Simulation summary

O3-NaCoO2 (R-3m)
functional: r²SCAN+rVV10
volume: 9 Å3/atom

chalcopyrite ZnGeSb2 (I-42d), interstitial Pd
functional: the study of a defect (r²SCAN, against HSE06's band edges)
formation energy of the defect with the Fermi level at mid-gap, under growth conditions that favour it: 1.40 eV
interstitial formation energy at mid-gap (elemental reference): 0.43 eV